Formula, Case, Theory, Force pulling the OH back (at 5.74 fs) [eV/Å], Force pulling the OH back (at 12.31 fs) [eV/Å], Force pulling the OH back (at 20.28 fs) [eV/Å], Force pulling the OH back (at 31.49 fs) [eV/Å], Force pulling the OH back (at 47.81 fs) [eV/Å], Force pulling the OH back (at 70.31 fs) [eV/Å]
HF-dosed α-cristobalite SiO2(101) (0.6 nm⁻² HF on a surface with 4.9 nm⁻² F), "recoil ejection of OH from the surface, COM kick to OH along the outward normal, E_recoil = 8.219 eV, 1 O-Si bond to slab, group's O at depth 0.61 Å from topmost atom, A_cell = 1.63 nm², T = 0 K, one run", r²SCAN molecular dynamics, 4.41, 4.44, 3.53, 1.88, 0.61, 0.22